Calculated properties

Crystal & Symmetry & System & Functional & Remark & Result \\
\hline
AgZnCdTlS4 & Aem2 & - & PBEsol & doubtful: the gap is so narrow that the bands may be inverted & average electron effective mass 0.05 m₀ \\
CuNi & Pm$\bar{3}$m & at the lattice parameters of IrCu & revTPSS & - & electronic density of states near the Fermi level (within about 0.2 eV) 1.688 states/eV per atom; mean carrier speed at the Fermi energy 1.756 10⁵ m/s; near-E$_{F}$ spin polarization -63.98 %; maximum atom-resolved spin moment 0.251 μ_B \\